Simulation summary

DD-PBE0 on HSE06 geometries gives Irᵢ in GaN (charge 0, spin 1/2, about Cs symmetry, nucleus: N with 4 Ga at 1.91 to 2.06 Å and 1 Ir at 2.44 Å, 2.44 Å from the atom with the most spin) an isotropic ¹⁴N hyperfine coupling a of 1.44 MHz, an axial ¹⁴N hyperfine coupling b (A∥ = a + 2b) of 2.82 MHz, a quadrupole coupling eQVzz/h of ¹⁴N of -0.70 MHz and a net spin on the atom (in its Voronoi cell) of 0.051 electrons.